Computed values

At the PBEsol ΔSCF on r2SCAN+rVV10 geometries level, an F atom (in C5HF6O2; bonded to C; one of 6 alike) of reacted hexafluoroacetylacetone (enol) (split into C5HF6O2 (on Mo) and H (on O)) on Mo(110), with half a layer of O in threefold hollows (2×1) (coverage 0.89 per nm²) (remark: not checked against measurements; other products may be lower) shows a core-level F 1s binding-energy shift (relative to F bonded to C in gaseous Hhfac, a mean over 6 such atoms, after adding the adsorbate-free surface's work function) of -2.37 eV.